monoclinic BF$_{3}$ (space group P2$_{1}$/c) by r2SCAN+rVV10 -> shear modulus 4.9 GPa, Young's modulus 12.7 GPa, Poisson ratio 0.31, density 2.25 g/cm³, hydrostatic bulk modulus 10.8 GPa, universal anisotropy index 10; vs experiment: BF3 (phase not stated): density = 1.87 g/cm³ (143 K, solid, relative density)
rhombohedral CoPt$_{2}$Cu (space group R-3m) by r2SCAN -> states at the Fermi level per eV per atom of its element (Co 3d) 1.41, states at the Fermi level per eV per atom of its element (Pt 5d) 0.53, states at the Fermi level per eV per atom of its element (Cu 3d) 0.12
La2YSn2 (space group P4/mbm) by r2SCAN -> volume 32.1 Å³/atom
orthorhombic Mn$_{3}$O$_{2}$F$_{4}$ (space group Pmn2$_{1}$) by r2SCAN+U -> calculated least direct gap 0.34 eV
orthorhombic SrPt$_{2}$Be$_{2}$ (space group Fddd) by r2SCAN -> electrons per atom (filled shells, Pt 5d) 9.0, band centre from the Fermi level (filled shells, Pt 5d) -3.91 eV
K3InCl4 (space group Cmmm) by r2SCAN+rVV10 -> electrons per atom (filled shells, K 3p) 6.0, band centre from the valence band top (filled shells, K 3p) -12.55 eV, electrons per atom (filled shells, In 5s) 1.9, band centre from the valence band top (filled shells, In 5s) -1.95 eV, electrons per atom (filled shells, In 5p) 0.8, electrons per atom (filled shells, Cl 3p) 5.7
Mg2Pt3CuSi4 (space group P-4m2) by r2SCAN -> states at the Fermi level per eV per atom of its element (Pt 5d) 0.32, states at the Fermi level per eV per atom of its element (Cu 3d) 0.19, states at the Fermi level per eV per atom of its element (Si 3p) 0.50
filled skutterudite PrOs$_{4}$As$_{12}$ by r2SCAN -> field gradient Vzz (Pr) 0.00 ×10²¹ V/m², field gradient Vzz (As) -14.8 ×10²¹ V/m², field gradient's asymmetry (As) 0.48, quadrupole coupling size (As) 111 MHz, highest NQR line (As) 57.8 MHz